Formula, Case, Functional, Remark, "net GPC (W, 200 °C) [atoms/nm²]"
"thermal (plasma-free) ALD of W on W(110), WOF4 + CH3CH2OH chemistry", "doses: 10 Pa for 2 s then 100 Pa for 10 s, with 5 s purges", a mean-field microkinetic model on r2SCAN+rVV10//rev-vdW-DF2 (worse than guessing on published processes), "this model missed its lab check; saturation is unsure, as dense layers rebuild the surface; no growth of W, with solid C favoured; that may be false, as this functional puts deposition too far uphill; the outcome rests on a by-product's vapour pressure, which is very unsure", 0.00